| Compound | Symmetry | Method | V/N [Å^3/atom] |
|---|---|---|---|
| TlYCrBr6 | C2 | r2SCAN+U+rVV10 | 33.6 |